Calculated properties

Crystal & Symmetry & Case & Functional & Remark & Result \\
\hline
trigonal CdZn₂Se₂Te & P3m1 & - & HSE06 & - & calculated band gap 0.74 eV \\
Cd2Be2STe3 & P3m1 & - & HSE06 & - & volume per atom 26.3 Å³/atom \\
Na & Im-3m & -2.25% biaxial strain in the (111) plane, other dimensions held & HISS & - & average DOS within approximately ±0.2 eV of the Fermi level 0.406 states/eV per atom; average v_F 12.14 10⁵ m/s; ΔE vs. the undeformed cell 2.466 meV per atom; mean in-plane stress (negative in compression) -0.479 GPa \\
BaMn2Bi2 & I4/mmm & at 1.5 GPa & r²SCAN & without LO-TO splitting & highest optical phonon frequency at Γ 191 cm⁻¹ \\
rhombohedral BiSbIn₂O₆ & R3 & - & WC & doubtful: it includes the strain energy of another functional's geometry & ΔH_mix relative to BiInO₃ (R3c) and SbInO₃ (R3c) 9.284 meV per atom \\
triclinic Au₂Al₂Se₃S & P1 & - & PBEsol+D3 & - & harmonic average of the effective mass of holes over crystal directions 0.484 m_e \\
CrGaNbVO8 & Cm & - & HSE06 & - & volume per atom 12.1 Å³/atom \\
CoTe2 & P-3m1 & - & r2SCAN+SOC & - & average DOS within approximately ±0.2 eV of the Fermi level 0.479 states/eV per atom \\